Computed values

We ran DFT (LDA) on CoAg (P4/nmm, #129) (with the lattice vectors of CoPt) and found that its orbital moment of the most magnetic element is 0.060 μB.